Calculated properties

DFT-PBE predicts that a 2D sheet of NbMo2S5Se has a formation energy of -0.90 eV/atom.

LAK gives Li4SiCO6 in No. 5 a calculated smallest direct gap of 4.446 eV.

LCBOP (force field) gives a 2D sheet of C (-1.6% biaxial strain in its plane) an energy relative to the unstrained cell of 18.07 meV/atom and a mean in-plane stress, positive in tension of -7.251 N/m.

DFT-PBE gives Fe2HF in No. 115 (at 6 GPa) a volume of 9.2 Å³/atom.